Computed values

| Compound | Symmetry | Functional | Remark | Hole conductivity effective mass (directional harmonic mean) [m₀] |
|---|---|---|---|---|
| Si2GeO6 | C222, orthorhombic | PBEsol | doubtful | 2.996 |